| Formula | Symmetry | Case | Functional | Result |
|---|---|---|---|---|
| VSn3Se8 | P-3m1 | - | rev-vdW-DF2 | net spin moment 0.10 μB per atom |
| tetragonal Cu₃Pt₂Co₂ | No. 107 | - | r2SCAN+rVV10 | net spin moment 0.64 μB per atom |
| rhombohedral GaZnAsS | No. 160 | -1.6% (0001) biaxial strain | DFT-r2SCAN | average volume per atom 20.8 Å³ per atom |
| orthorhombic Co₄Ta₃Ge₄ | No. 71 | - | DFT-PBEsol | minimum optical phonon frequency ω_min at the Γ point (imaginary modes negative) 63.33 cm⁻¹ |